amorphous InGaZnO_x (In/Ga/Zn molar ratio 2/1/2), O atom (bonded to 2 In and 1 Ga; 1.61 Å from the defect) at interstitial H (charge +1; as a hydroxyl; nearest metals In at 2.6 Å, Zn at 2.7 Å, In at 2.7 Å, Ga at 2.7 Å and In at 3.0 Å) by r²SCAN (remark: such values missed their lab check; a learned potential made the glass) → nuclear quadrupole coupling constant C_Q of ¹⁷O 3.62 MHz, electric-field-gradient (EFG) asymmetry η 0.54
Si-N bond scission by aqueous HF in Si(OH)3-NHSiH3 (a model cluster for Si3N4), 1 further explicit water, etchant at 1 mol/L, associative path by LC-ωPBE-D3(BJ)/SMD//B3LYP-D4 (remark: this method missed its lab check; the change with temperature is unreliable; ωB97M-V's Si-N barriers are far below those from measured etch rates) → base-10 logarithm of the per-bond Eyring rate in s⁻¹ at 80 °C and an etchant concentration of 1 mol L⁻¹ 2.1
HfZrO4 (space group Pc), F on O's site next to Sr on Hf's site, polar orthorhombic phase, Hf and Zr in alternate (001) planes, charge 0, spin 1/2, on the O site with 2 Hf and 1 Zr at a mean 2.11 Å, about C1 symmetry by r2SCAN on HSE06 geometries (remark: this charge is never the stable one; the defect's images may have set the spin's place) → summed spin population Σρ(F) 0.00 electrons, summed spin population Σρ(Hf) -0.02 electrons, summed spin population Σρ(O) 1.03 electrons, summed spin population Σρ(Sr) 0.01 electrons, summed spin population Σρ(Zr) -0.01 electrons
a single Zn adatom at an A step (with a square microfacet) of Os(0001) by transition-state theory on RPBE with r2SCAN+rVV10's prefactor (remark: the same calculation in r2SCAN+rVV10 missed its lab check on barriers) → hopping rate per path along the step edge, at its foot, at 25 °C 37000 s⁻¹, hopping rate per path along the step edge, at its foot, at 100 °C 1.6e+06 s⁻¹, hopping rate per path along the step edge, at its foot, at 250 °C 1.1e+08 s⁻¹, hopping rate per path along the step edge, at its foot, at 400 °C 1.2e+09 s⁻¹